Simulation summary

According to r²SCAN, CN<sub>2</sub>Zn [No. 166] has a median energy of the optical transitions of 7.348 eV.
At the GGA-PBEsol level, AgCrLiO<sub>4</sub> [No. 82] (+2.4% [001] uniaxial strain) shows a median energy of the optical transitions of 4.182 eV, an energy relative to the unstrained cell of 0.592 meV/atom and a uniaxial stress, positive in tension of 0.591 GPa.
According to GGA-PBEsol, Cu<sub>2</sub>O<sub>3</sub>S [No. 14] ((010) in-plane biaxial strain of +0.8%) has a median energy of the optical transitions of 5.396 eV, an energy relative to the unstrained cell of 0.371 meV/atom and a mean in-plane stress, positive in tension of 0.906 GPa.
According to r²SCAN, CuLi<sub>2</sub>S<sub>4</sub>Sb [No. 7] ((001) in-plane biaxial strain of +1%) has a median energy of the optical transitions of 5.037 eV, an energy relative to the unstrained cell of 0.928 meV/atom and a mean in-plane stress, positive in tension of 0.746 GPa.
At the BEEF-vdW level, Zn8SeTe7 [Pmm2] (+3.6% shear strain between [100] and [001]) shows a median energy of the optical transitions of 4.457 eV.
According to r²SCAN+rVV10, Br<sub>6</sub>K<sub>2</sub>LiSc [No. 127] has a median energy of the optical transitions of 8.259 eV.
According to r²SCAN, PbTe [No. 194] (+2% strain along the [0001] axis, no transverse cell relaxation) has a median energy of the optical transitions of 2.636 eV, an energy relative to the unstrained cell of 3.309 meV/atom and a uniaxial stress, positive in tension of 1.484 GPa.
According to optB86b-vdW, CaSe<sub>3</sub>Sn<sub>2</sub> [No. 164] has a median energy of the optical transitions of 2.913 eV.
According to Hartree-Fock, CaNbO<sub>6</sub>V [No. 2] (P-1 site ordering, fraction of unlike pairs = 33%) has a median energy of the optical transitions of 18.12 eV.
According to mTASK, tetragonal BiOBr [P4/nmm] (-4.5% biaxial strain in the (001) plane) has a median energy of the optical transitions of 7.536 eV.
At the HSE level, BCu2InSe4 [C2] shows a median energy of the optical transitions of 5.639 eV.
At the GGA-PBEsol level, O<sub>4</sub>SnSr<sub>2</sub> [No. 138] (-1% [001] uniaxial strain) shows a median energy of the optical transitions of 8.440 eV, an energy relative to the unstrained cell of 0.749 meV/atom and a uniaxial stress, positive in tension of -1.502 GPa.
At the r²SCAN+D3(BJ) level, HNaSe [No. 129] (keeping the NaHS lattice) shows a median energy of the optical transitions of 7.134 eV.
According to GGA-PBEsol, Ag<sub>2</sub>AsF<sub>5</sub>O [No. 44] ((001) in-plane biaxial strain of -2%) has a median energy of the optical transitions of 9.154 eV, an energy relative to the unstrained cell of 3.719 meV/atom and a mean in-plane stress, positive in tension of -1.481 GPa.
At the M05-2X level, CaF<sub>4</sub>In<sub>2</sub> [No. 139] shows a median energy of the optical transitions of 6.606 eV.
At the HSE level, BrI<sub>6</sub>K [No. 166] (remark: doubtful) shows a median energy of the optical transitions of 3.602 eV.
According to r²SCAN, Be<sub>4</sub>HgS<sub>5</sub> [No. 82] has a median energy of the optical transitions of 7.331 eV.
According to HSE06+BSE, 2H-AgAlO<sub>2</sub> ((11-20) in-plane biaxial strain of -1.2%) has a median energy of the optical transitions of 5.485 eV.
At the GGA-PBEsol level, GeSi [No. 115] (+1.5% equibiaxial strain in (100), other strain components zero) shows a median energy of the optical transitions of 3.365 eV, an energy relative to the unstrained cell of 5.909 meV/atom and a mean in-plane stress, positive in tension of 2.870 GPa.
At the HSE06+BSE level, HfO<sub>6</sub>Pb<sub>2</sub>Sr [No. 216] shows a median energy of the optical transitions of 6.639 eV.
According to r²SCAN, As<sub>2</sub>Ba<sub>3</sub>S<sub>8</sub> [No. 164] ((0001) in-plane biaxial strain of +0.75%) has a median energy of the optical transitions of 6.510 eV, an energy relative to the unstrained cell of 0.587 meV/atom and a mean in-plane stress, positive in tension of 0.551 GPa.
According to GW (G0W0 from r²SCAN), AgGaOS [No. 7] (P1 site ordering, fraction of unlike pairs = 50%) has a median energy of the optical transitions of 7.355 eV.
At the rSCAN level, KNbO<sub>3</sub> [No. 221] (+2% [001] uniaxial strain) shows a median energy of the optical transitions of 5.456 eV.
According to MS2, MgC2 [P42/mnm] (+1.6% biaxial strain in the (001) plane) has a median energy of the optical transitions of 6.983 eV, an energy relative to the unstrained cell of 4.228 meV/atom and a mean in-plane stress, positive in tension of 3.501 GPa.
At the GGA-PBEsol level, ZnTe [P42/mnm] (+1.5% shear strain between [110] and [001]) shows a median energy of the optical transitions of 4.213 eV, an energy relative to the unstrained cell of 0.353 meV/atom and a shear stress of 0.278 GPa.
At the GGA-PBEsol level, YLuC3N6 [Cm] (on the lattice of YScC3N6) shows a median energy of the optical transitions of 6.625 eV.
According to r²SCAN, SrPbMgH6 [P3m1] ([0001]–[1-100] shear strain: +2.4%) has a median energy of the optical transitions of 4.795 eV, an energy relative to the unstrained cell of 0.477 meV/atom and a shear stress of 0.524 GPa.
At the HSE06+BSE level, Na2CdBr4 [Cmmm] (-2.25% uniaxial strain along [001], other dimensions held) shows a median energy of the optical transitions of 7.365 eV.
According to HSE06+BSE, 2H-Te<sub>2</sub>W [No. 194] (pressurized to 4 GPa) has a median energy of the optical transitions of 3.313 eV.
At the r²SCAN level, HgMg<sub>2</sub>S<sub>4</sub>Zn [No. 8] (+3% equibiaxial strain in (010), other strain components zero) shows a median energy of the optical transitions of 6.298 eV, an energy relative to the unstrained cell of 17.29 meV/atom and a mean in-plane stress, positive in tension of 3.937 GPa.
At the r²SCAN level, O<sub>6</sub>SbSrV [No. 1] shows a median energy of the optical transitions of 6.455 eV.
According to OFR2, Hf<sub>2</sub>La<sub>2</sub>O<sub>5</sub>Se<sub>2</sub> [No. 139] has a median energy of the optical transitions of 6.532 eV.